First-principles data

Compound	Symmetry	Theory	avg. NN distance at the La site (6 neighbors) [Å]
La₃Ca₃As₂PS₃	No. 8	DFT-HSE06	2.984
LaSc6InN8	C2/m	DFT-r2SCAN	2.417